Calculated properties

## CuScTe2 (I-42d)
SCAN+rVV10 results
remark: doubtful
hole effective mass mh* harmonically averaged over directions: 1.872 mₑ

## Li2SrSnTeSe3 (Cm)
BLYP results
remark: doubtful: it relaxed to a cell whose proportions differ from the given one's by over 8%
hole effective mass mh* harmonically averaged over directions: 0.948 mₑ
ΔE_mix vs. I-42m Li2SrSnSe4 and I-42m Li2SrSnTe4: 7.720 meV per atom

## Pb3Sn2Se2Te3 (Imm2)
DFT-r2SCAN results
hole effective mass mh* harmonically averaged over directions: 0.080 mₑ

## Ba3Be3AsP2H3 (R3)
DFT-r2SCAN results
hole effective mass mh* harmonically averaged over directions: 1.584 mₑ
ω_max(Γ) of the simulation cell: 1522 1/cm
ΔE_mix vs. P3m1 BaBePH and P3m1 BaBeAsH: 0.001 meV per atom

## Sr2AuO2Br (R-3m)
DFT-PBEsol results
remark: doubtful
hole effective mass mh* harmonically averaged over directions: 5.804 mₑ

## Ba2ZrPtO6 (Fm-3m)
DFT (LDA) results
remark: doubtful
hole effective mass mh* harmonically averaged over directions: 1.777 mₑ

## K2CdGeSe4 (I-4)
rMS-RPBEl results
hole effective mass mh* harmonically averaged over directions: 0.918 mₑ

## HfSn2S6 (R-3)
DFT (LDA) results
hole effective mass mh* harmonically averaged over directions: 0.620 mₑ

## La6N2O2SeS3 (Cm)
DFT-r2SCAN results
remark: doubtful
hole effective mass mh* harmonically averaged over directions: 2.807 mₑ

## SrH2PbO2BrCl (Cm)
DFT-r2SCAN results
remark: doubtful
hole effective mass mh* harmonically averaged over directions: 2.458 mₑ

## Sr3CaSiGeO8 (C2)
r2SCAN+D3(BJ) results
remark: doubtful
hole effective mass mh* harmonically averaged over directions: 2.205 mₑ

## PbCdSTe (R3m)
mTASK results
hole effective mass mh* harmonically averaged over directions: 0.572 mₑ

## Ga2AlP2As (I-4m2)
r2SCAN+D3(BJ) results
hole effective mass mh* harmonically averaged over directions: 0.253 mₑ

## Rb3KSe2 (P-4m2)
DFT-PBEsol results
hole effective mass mh* harmonically averaged over directions: 2.338 mₑ
modulus of rigidity (Hill average): 7.22 GPa
VRH Young's modulus: 18.82 GPa
C11: 25.27 GPa
C12: 12.55 GPa

## HgZn4S4Se (Imm2)
DFT-PBEsol results
hole effective mass mh* harmonically averaged over directions: 0.290 mₑ
modulus of rigidity (Hill average): 28.39 GPa
VRH Young's modulus: 75.25 GPa
ν_VRH: 0.325
vL (polycrystal): 4.547 km s⁻¹

## NaSr2InI5Br (P1)
DFT-r2SCAN results
hole effective mass mh* harmonically averaged over directions: 4.628 mₑ
ω_max(Γ) of the simulation cell: 140.8 1/cm
ΔE_mix vs. R3 NaSr2InBr6 and R3 NaSr2InI6: 0.685 meV per atom